Computed values

1. CoZr2Ge2 (C2/m, #12): HSE06 near-Fermi-level density of states (DOS, window half-width ≈ 0.2 eV) 0.485 states/eV per atom
2. OsKOBr4 (C2/m, #12), ultrathin sheet, N = 2 layers: r2SCAN+rVV10 (remark: doubtful) near-Fermi-level density of states (DOS, window half-width ≈ 0.2 eV) 0.792 states/eV per atom, spin polarization around the Fermi energy -5.94 %, maximum atom-resolved spin moment 0.059 μB
3. OsOCl2 (Immm, #71), ultrathin sheet, N = 3 layers: rev-vdW-DF2 near-Fermi-level density of states (DOS, window half-width ≈ 0.2 eV) 0.223 states/eV per atom
4. NiMnSe2 (10-10) (P-3m1, #164), t_film = 12.6 Å: PBEsol near-Fermi-level density of states (DOS, window half-width ≈ 0.2 eV) 0.476 states/eV per atom, spin polarization around the Fermi energy 24.71 %, maximum atom-resolved spin moment 3.621 μB
5. UMoC2 (Pnma), (001) surface, 16.5 Å film: HISS near-Fermi-level density of states (DOS, window half-width ≈ 0.2 eV) 0.380 states/eV per atom
6. In2CuNi2, (11-20)-cut slab, ~8 Å thick, indexed on the ordered crystal's axes: r2SCAN near-Fermi-level density of states (DOS, window half-width ≈ 0.2 eV) 0.595 states/eV per atom
7. Al3AgY4, (110)-cut slab, ca. 10 Å thick, outermost aluminum exchanged for cadmium: HSE06 near-Fermi-level density of states (DOS, window half-width ≈ 0.2 eV) 0.638 states/eV per atom
8. Zn3Cu2Ni (110) (P4/mmm, #123), t_film = 7.6 Å: r2SCAN near-Fermi-level density of states (DOS, window half-width ≈ 0.2 eV) 0.415 states/eV per atom
9. Sn6CuAu3Ni2 (11-20) (P-31m, #162), t_film = 7.2 Å: r2SCAN near-Fermi-level density of states (DOS, window half-width ≈ 0.2 eV) 0.521 states/eV per atom
10. AuRh2La2 (110) (Cmmm, #65), t_film = 3.8 Å: HISS near-Fermi-level density of states (DOS, window half-width ≈ 0.2 eV) 0.471 states/eV per atom
11. CoSe2 (P-3m1), sheet, 3 layers: r2SCAN+rVV10 near-Fermi-level density of states (DOS, window half-width ≈ 0.2 eV) 0.603 states/eV per atom
12. rock-salt yttrium monoantimonide (001), t_film = 9.2 Å: r2SCAN+rVV10 near-Fermi-level density of states (DOS, window half-width ≈ 0.2 eV) 0.092 states/eV per atom
13. Mo2C (molybdenum hemicarbide), (11-20)-cut slab, ca. 10 Å thick, outermost molybdenum exchanged for tungsten: PBEsol near-Fermi-level density of states (DOS, window half-width ≈ 0.2 eV) 0.771 states/eV per atom
14. WTaN (P31m, #157): MS-PBEl near-Fermi-level density of states (DOS, window half-width ≈ 0.2 eV) 0.477 states/eV per atom
15. Al2NiIr2Ru3 (P4/mmm, #123): r2SCAN+rVV10 near-Fermi-level density of states (DOS, window half-width ≈ 0.2 eV) 0.673 states/eV per atom
16. AlB2-type hafnium diboride: v2-sregTM near-Fermi-level density of states (DOS, window half-width ≈ 0.2 eV) 0.103 states/eV per atom
17. La3GeS2 (Immm, #71): PBEsol near-Fermi-level density of states (DOS, window half-width ≈ 0.2 eV) 0.361 states/eV per atom
18. PtZr2Mg (110) (P4mm, #99), t_film = 4.7 Å: r2SCAN+SOC near-Fermi-level density of states (DOS, window half-width ≈ 0.2 eV) 0.986 states/eV per atom
19. In6Mg2Sr (100) (Immm, #71), t_film = 6.7 Å: WC (remark: doubtful: the cells may differ in a second way, such as a distortion that only some of them made, so their differences needn't come from the stated change) near-Fermi-level density of states (DOS, window half-width ≈ 0.2 eV) 0.538 states/eV per atom
20. rock-salt ZrN (Fm-3m), (110) surface, 9.7 Å film: AM05 near-Fermi-level density of states (DOS, window half-width ≈ 0.2 eV) 0.308 states/eV per atom
21. AlAu4 (001) (P2_13, #198), t_film = 6.9 Å: PBEsol (remark: doubtful) near-Fermi-level density of states (DOS, window half-width ≈ 0.2 eV) 0.374 states/eV per atom
22. TaSnTiS6 (Cm, #8): BEEF-vdW near-Fermi-level density of states (DOS, window half-width ≈ 0.2 eV) 0.310 states/eV per atom
23. TiTa2W8 (C2/m), (100) surface, 15.6 Å film: LDA near-Fermi-level density of states (DOS, window half-width ≈ 0.2 eV) 0.739 states/eV per atom
24. Fe3Zr2Si (10-10) (P6_3/mmc, #194), t_film = 12.8 Å: r2SCAN+rVV10 near-Fermi-level density of states (DOS, window half-width ≈ 0.2 eV) 0.564 states/eV per atom, spin polarization around the Fermi energy -7.08 %, maximum atom-resolved spin moment 2.966 μB
25. Ni2LaMgSi2 (P-3m1, #164): WC near-Fermi-level density of states (DOS, window half-width ≈ 0.2 eV) 0.635 states/eV per atom
26. W2TaS3Se3 (Cm, #8): r2SCAN near-Fermi-level density of states (DOS, window half-width ≈ 0.2 eV) 0.303 states/eV per atom
27. RuPt (R-3m): HSE06 near-Fermi-level density of states (DOS, window half-width ≈ 0.2 eV) 0.910 states/eV per atom, average electron speed at the Fermi level 6.355 10⁵ m/s
28. SrRuIrGa2 (I-4m2), (100) surface, 6.4 Å film: MS1 near-Fermi-level density of states (DOS, window half-width ≈ 0.2 eV) 0.723 states/eV per atom
29. BaRu2O6 (Pbam), (100) surface, 9.0 Å film: r2SCAN+D3(BJ)-ATM near-Fermi-level density of states (DOS, window half-width ≈ 0.2 eV) 0.501 states/eV per atom
30. Mn5MoV4 (110) (P4/mmm, #123), t_film = 8.1 Å: HISS near-Fermi-level density of states (DOS, window half-width ≈ 0.2 eV) 0.413 states/eV per atom
31. PdRh2 (0001) (P-3m1, #164), t_film = 13.2 Å: HISS+SOC near-Fermi-level density of states (DOS, window half-width ≈ 0.2 eV) 0.787 states/eV per atom
32. Al2IrLa (001) (Cmcm, #63), t_film = 14.6 Å: vdW-DF-C09 near-Fermi-level density of states (DOS, window half-width ≈ 0.2 eV) 0.623 states/eV per atom